Formula	Symmetry	Method	Excess enthalpy over a mechanical mixture of I-42d SiO2 and I-42d TiO2 [meV/atom]
Ti3SiO8	P-4m2	SevenNet-0 (machine-learned potential)	-5.063